| crystal | case | method | remark | log10 of the uptake rate ratio of Ru(0001) to SiOCH at 150 °C |
|---|---|---|---|---|
| adsorbate-free Ru(0001) against model SiOCH (methylated a-SiO2, 2.8 Si-bound CH3 and 1.4 OH per square nanometre) | initial uptake of tricarbonyl(trimethylenemethane)ruthenium after the inhibitor butylamine (100 Pa; a layer with a one-molecule gap in each cell wherever it stays), at 10 Pa precursor | transition-state theory on rev-vdW-DF2//r²SCAN+rVV10 (no better than guessing on published processes) | this method missed its lab check on sticking probabilities; first steps on ideal surfaces, not a film's selectivity; one patch of a glass that a learned potential made; the slab may have a lower form; this approach missed its lab check on selectivity; uptake on Ru(0001) may be too high; uptake on SiOCH may be too low | 11.3 |